mTASK predicts that KBiSSe [R3m, rhombohedral] (remark: doubtful) has a hole mass (harmonic mean over directions) of 1.854 m_e.